First-principles data

compound  symmetry  system  functional  result
ordered K0.25Rb0.75ClF  Amm2  shear strain of +3.6% between the [001] and [100] directions  MACE-MPA-0 (machine-learned potential)  lowest optical phonon frequency at Γ (imaginary shown as negative) 51.63 1/cm
Mg3AgGa2Al3  P-62m  -  r2SCAN meta-GGA  bulk resistivity at room temperature 10.4 uOhm cm
Ba2Cu3AgO4  C2/m  under uniaxial strain of -1% in the [010] direction  DD-RSH-CAM+SOC  calculated bandgap energy 3.71 eV
SrZn4Si3  P4/mmm  -  PET-OMat-S (machine-learned potential)  mean atomic volume 18.7 Å^3/atom